MgZrPd6 (space group P4/mmm) | r2SCAN | real part of the dielectric function at 633 nm: 15 | imaginary permittivity ε″ at 633 nm: 35
HfPd5In2 (space group I4/mmm) | r2SCAN | real part of the dielectric function at 633 nm: 17 | imaginary permittivity ε″ at 633 nm: 22
AgPd4Sb (space group C2/m) | r2SCAN | real part of the dielectric function at 633 nm: -8.0 | imaginary permittivity ε″ at 633 nm: 16
Pt3PdCa2Si4 (space group P-4m2) | r2SCAN | real part of the dielectric function at 633 nm: -9.7 | imaginary permittivity ε″ at 633 nm: 12
SnPtTe4 (space group P2/m) | r²SCAN+rVV10 | real part of the dielectric function at 633 nm: 0.86 | imaginary permittivity ε″ at 633 nm: 30
Ca2RhGa7 (space group P-4m2) | r2SCAN | real part of the dielectric function at 633 nm: 0.73 | imaginary permittivity ε″ at 633 nm: 34
GaBa4As4 (space group P4_2/nmc) | r²SCAN+rVV10 | real part of the dielectric function at 633 nm: 8.0 | imaginary permittivity ε″ at 633 nm: 4.2
AlTi6Ge (space group P-6m2) | r2SCAN | real part of the dielectric function at 633 nm: 4.7 | imaginary permittivity ε″ at 633 nm: 25
MgIn8 (space group I4/mmm) | r2SCAN | real part of the dielectric function at 633 nm: -43 | imaginary permittivity ε″ at 633 nm: 16
HfNbSnC (space group P63mc) | r2SCAN | real part of the dielectric function at 633 nm: 3.1 | imaginary permittivity ε″ at 633 nm: 17
Bi4AgPd15 (space group P4/mmm) | r2SCAN | real part of the dielectric function at 633 nm: -9.1 | imaginary permittivity ε″ at 633 nm: 37
Ga2Zn8Ag (space group C2/m) | r2SCAN | real part of the dielectric function at 633 nm: -30 | imaginary permittivity ε″ at 633 nm: 24